First-principles data

2H-SnS2 (space group P-3m1) by r2SCAN+rVV10 → energy above the hull (EAH) 0.0 meV/atom, cohesive energy Ec 3.73 eV/atom, crystallographic density Dx 4.39 g/cm^3, E_form (SOC) -0.516 eV/atom; vs expt.: cohesive energy 3.49 eV per atom (heats of formation), density 4.5 g/cm³ (288 to 298 K), formation enthalpy -148 kJ/mol (CdI2 type)